DFT results

r2SCAN+rVV10 gives CoNi (space group Fd-3m) (remark: doubtful: it includes the strain energy of another functional's geometry) an energy relative to the R-3m ordering of 2.548 meV/atom.
PBEsol gives SrCaF4 (space group P4/mmm) an energy relative to the R-3m ordering of 1.091 meV/atom.
PBE0 gives ScGaN2 (space group Imma, no. 74) (remark: doubtful: it includes the strain energy of another functional's geometry) an energy relative to the R-3m ordering of 27.80 meV/atom.
PBE0 predicts that MgZnSe2 (space group P4/mmm) (remark: doubtful: it includes the strain energy of another functional's geometry) has an energy relative to the R-3m ordering of -1.378 meV/atom.
PET-MAD-S 1.6 (machine-learned potential) gives L10 PtPd (space group P4/mmm) an energy relative to the R-3m ordering of 20.37 meV/atom.
PBE predicts that Sn2SSe (space group Imma, no. 74) has an energy relative to the R-3m ordering of 4.799 meV/atom.
PBEsol gives MgZnO2 (space group P4/mmm) an energy relative to the R-3m ordering of -4.249 meV/atom.